Q: What does optB88-vdW//rev-vdW-DF2 give for NiCp2 adsorbed on Ni/Si-terminated NiSi(111) (remark: the same calculation in rev-vdW-DF2 missed its lab check on binding energies)?
A: The harmonic Gibbs free energy of adsorption at 10 Pa and 200 °C is -0.43 eV, the harmonic Gibbs free energy of adsorption at 10 Pa and 300 °C is -0.13 eV and the harmonic Gibbs free energy of adsorption at 10 Pa and 400 °C is 0.17 eV.

Q: What does r2SCAN+rVV10//rev-vdW-DF2 give for CH3NH2 adsorbed on the Mo (110) facet (remark: the same calculation in rev-vdW-DF2 missed its lab check on binding energies)?
A: The harmonic Gibbs free energy of adsorption at 10 Pa and 200 °C is -0.17 eV, the harmonic Gibbs free energy of adsorption at 10 Pa and 300 °C is 0.07 eV and the harmonic Gibbs free energy of adsorption at 10 Pa and 400 °C is 0.31 eV.

Q: What does optB88-vdW//rev-vdW-DF2 give for SiFI3(ads) on Si-terminated MoSi2(112), tetragonal phase (remark: the same calculation in rev-vdW-DF2 missed its lab check on binding energies; an adsorbate has partly split)?
A: The harmonic Gibbs free energy of adsorption at 10 Pa and 200 °C is -0.70 eV, the harmonic Gibbs free energy of adsorption at 10 Pa and 300 °C is -0.45 eV and the harmonic Gibbs free energy of adsorption at 10 Pa and 400 °C is -0.21 eV.

Q: What does rev-vdW-DF2 give for CH3CH2CH2CH3 adsorbed on Co(0001) (remark: this method missed its lab check on binding energies)?
A: The harmonic Gibbs free energy of adsorption at 10 Pa and 200 °C is 0.67 eV, the harmonic Gibbs free energy of adsorption at 10 Pa and 300 °C is 0.89 eV and the harmonic Gibbs free energy of adsorption at 10 Pa and 400 °C is 1.12 eV.